Computed values

- Fe6Ga3Al2V (Immm): DFT (PBEsol) near-Fermi-level density of states (DOS, window half-width ≈ 0.4 eV) 0.990 states/eV per atom, spin polarization near EF -41.92 %, shear modulus (VRH average) 109.3 GPa, VRH Young's modulus 279.3 GPa, max. Γ phonon freq. (computed cell) 365.9 1/cm, highest spin moment of any atom 0.558 μ_B
- monoclinic Sc₆AlGaSi₄ (C2/m, No. 12), (001) in-plane biaxial strain of +1.6%: r2SCAN meta-GGA near-Fermi-level density of states (DOS, window half-width ≈ 0.4 eV) 0.521 states/eV per atom, strain-induced change in total energy 7.257 meV/atom, average in-plane stress (σxx + σyy)/2 (tensile > 0) 3.726 GPa
- Sr2AgAuBi2 (Cm): r²SCAN+D4 near-Fermi-level density of states (DOS, window half-width ≈ 0.4 eV) 0.060 states/eV per atom
- trigonal Zr₃Al₃Si₂C₄ (P3̄m1, No. 164): mBEEF near-Fermi-level density of states (DOS, window half-width ≈ 0.4 eV) 0.229 states/eV per atom
- orthorhombic SrAuCuSi₂ (F222, No. 22): DFT (PBEsol) near-Fermi-level density of states (DOS, window half-width ≈ 0.4 eV) 0.324 states/eV per atom
- monoclinic Mo₂WRuCN (C2, No. 5): optB88-vdW near-Fermi-level density of states (DOS, window half-width ≈ 0.4 eV) 0.667 states/eV per atom
- trigonal Pd₉Al₂Cd (P3̄m1, No. 164), constrained to the Pd₉CdIn₂ lattice: WC near-Fermi-level density of states (DOS, window half-width ≈ 0.4 eV) 0.872 states/eV per atom
- tetragonal HfZr₃V₄Ge₄ (I4mm, No. 107): DFT (PBEsol) near-Fermi-level density of states (DOS, window half-width ≈ 0.4 eV) 0.490 states/eV per atom, shear modulus (VRH average) 80.08 GPa, VRH Young's modulus 206.5 GPa, max. Γ phonon freq. (computed cell) 316.4 1/cm, energy relative to the composition-weighted average of HfVGe and ZrVGe in their P4/nmm forms 0.325 meV/atom, ν_VRH 0.289